First-principles data

revPBE predicts that the (110) YScN₂ surface (space group P4/mmm) (14.2 Å thick) has an electron affinity χ of 2.9 eV. DFT (LDA) predicts that a two-dimensional (2D) nanosheet of WMo₂S₆ (space group Cm) (layer number N = 1) has an electron affinity χ of 4.4 eV. DFT (PBEsol) predicts that a (010) film of Sc2In3AlN6 (about 10 Å thick (on the ordered crystal's own axes)) has an electron affinity χ of 3.6 eV. DFT (LDA) predicts that the (110) Cd₃SeS₂ surface (space group Cmc2₁) (18.8 Å thick) has an electron affinity χ of 4.9 eV. DFT (PBE) gives the (100) BaFe₂PAs surface (space group I4mm) (3.9 Å thick) (remark: doubtful) an electron affinity χ of 4.2 eV. PBE+D3 gives a two-dimensional (2D) nanosheet of Ge₂AsP (space group Cm) (2L) (remark: doubtful) an electron affinity χ of 3.8 eV. HSE06@PBE predicts that the (11-20) GaAlN₂ surface (space group P3m1) (7.9 Å thick) has an electron affinity χ of 3.3 eV. DFT (PBE) gives the (001) SiSn surface (space group Pmma) (6.0-Å-thick slab passivated with hydrogen) an electron affinity χ of 3.8 eV. optB88-vdW gives the (110) surface of InN (space group F-43m) (8.8 Å film) an electron affinity χ of 4.8 eV. As measured, InN (P63mc) has an electron affinity of 5.8 eV (approximate). PW91 gives the (10-10) wurtzite BN surface (4.4 Å thick) an electron affinity χ of 1.3 eV. Experimentally, BN (cubic, F-43m) has an electron affinity of -0.3 eV. PBE0@PBE predicts that a two-dimensional (2D) nanosheet of In₂SeS (space group R3m) (4L) (remark: doubtful) has an electron affinity χ of 4.1 eV. DFT (PBEsol) gives the (11-20) CdZnAsI surface (space group R3m) (4.4 Å thick) an electron affinity χ of 3.3 eV. PW91 gives the (110) LaVN₂F₂ surface (space group Imma) (8.0 Å thick) an electron affinity χ of 3.8 eV. PBE+D3 gives the (100) HInO₂ surface (space group Pmn2₁) (6.7 Å thick) an electron affinity χ of 5.1 eV. DFT (PBEsol) predicts that the (11-20) GaAlAs₂ surface (space group P3m1) (8.0 Å thick) has an electron affinity χ of 4.0 eV. DFT (PBE) gives the (010) GeSi₂C₂Sn surface (space group Cm) (3.4 Å thick) an electron affinity χ of 3.6 eV. DFT (PBE) gives a two-dimensional (2D) nanosheet of WMoS₃Se (space group Cm) (layer number N = 1) (remark: doubtful) an electron affinity χ of 4.2 eV. DFT (r2SCAN) gives the (11-20) PbSbAsO₆ surface (space group P312) (7.8 Å thick) an electron affinity χ of 4.7 eV. DFT (PBE) gives the (001) scheelite-type CaWO₄ surface (11.5 Å thick) an electron affinity χ of 3.6 eV. DFT (LDA) gives the (11-20) wurtzite SiGe surface (3.9-Å-thick slab passivated with hydrogen) an electron affinity χ of 2.3 eV. vdW-DF2 predicts that the (11-20) wurtzite ZnS surface (7.7 Å thick) has an electron affinity χ of 4.2 eV. Experimentally, ZnS (phase not stated) has an electron affinity of 3.9 eV (300 K). DFT (PBE) gives the (010) CSi₂N₄ surface (space group P2₁/m) (4.1 Å thick) an electron affinity χ of 4.8 eV. DFT (PBEsol) predicts that the (100) surface of alpha-cristobalite SiO2 (space group P41212) (10.1 Å film) has an electron affinity χ of 4.8 eV. Experimentally, SiO2 (phase not stated) has an electron affinity of 0.9 eV. DFT (PBEsol) gives the (11-20) MgCdSe₂ surface (space group R3m) (4.3 Å thick) an electron affinity χ of 3.7 eV.